P2<sub>1</sub>/c MoO<sub>2</sub> (100) on a Fd-3m ZnGa<sub>2</sub>O<sub>4</sub> (111) substrate
functional: r2SCAN+rVV10 with HSE06 band edges
remark: this method failed a lab check: a barrier's change between two metals on one substrate
E<sub>c</sub> − E<sub>F</sub> at the interface: 2.23 eV
E<sub>F</sub> − E<sub>v</sub> at the interface: 2.19 eV

LaSi2 on Ge(001)
functional: r2SCAN with HSE06 band edges
E<sub>c</sub> − E<sub>F</sub> at the interface: 0.380 eV
E<sub>F</sub> − E<sub>v</sub> at the interface: 0.273 eV

I4<sub>1</sub>md NbP (001) on a P4<sub>2</sub>/mnm MgH<sub>2</sub> (100) substrate
functional: r2SCAN+rVV10 with HSE06 band edges
remark: this method failed a lab check: a barrier's change between two metals on one substrate
E<sub>c</sub> − E<sub>F</sub> at the interface: 1.84 eV
E<sub>F</sub> − E<sub>v</sub> at the interface: 3.04 eV

Pnnm CuSe<sub>2</sub> (010) on an I4/mmm RbAgO (110) substrate, fit 3
functional: r2SCAN+rVV10 with HSE06 band edges
remark: this method failed a lab check: a barrier's change between two metals on one substrate
E<sub>c</sub> − E<sub>F</sub> at the interface: 2.05 eV
E<sub>F</sub> − E<sub>v</sub> at the interface: 0.833 eV